1. HfZrS2Se2 [C2/m]: MACE-MPA-0+D3(BJ) (machine-learned potential) volume 22.9 Å^3/atom
2. TiTaWN3 [P3m1]: DFT-PBEsol density of states N(E) averaged over approximately EF ± 0.4 eV 0.277 states/eV per atom
3. In2GaPAs2 [Cm, no. 8], (0 1 0) facet, 6.2 Å film: DFT-PBEsol surface energy γ 0.66 J m-2
4. Zn3S2Se [Cm]: DFT-PBEsol Zn–neighbour distance averaged over the 4 closest atoms 2.360 Å